First-principles data

Compound	Symmetry	Case	Theory	Result
single Nb atom on Se-deficient freestanding monolayer 1H-MoSe2, one Se atom removed from the top surface	-	at the site where it settles coming from above	r²SCAN+rVV10	Bader charge of Nb 0.85 e; Hirshfeld moment of Nb 0.87 μB; net spin moment 1 μB; shortest Nb-Mo distance 2.60 Å; shortest Nb-Se distance 2.91 Å
ZrB2	P6/mmm	Nb migration by the interstitial mechanism	r2SCAN meta-GGA	Bader charge of Nb (at the transition state) 0.29 e; magnetic moment of Nb (at the transition state) 0 μB; relaxation volume (at the transition state) 29.7 Å³; shortest Nb-B distance (at the transition state) 1.93 Å; shortest Nb-Zr distance (at the transition state) 2.11 Å
VN	P-6m2	diffusion of interstitial niobium	r2SCAN meta-GGA	Bader charge of Nb (at the transition state) 1.44 e; magnetic moment of Nb (at the transition state) 0 μB; relaxation volume (at the transition state) 25.5 Å³; shortest Nb-N distance (at the transition state) 1.91 Å; shortest Nb-V distance (at the transition state) 2.17 Å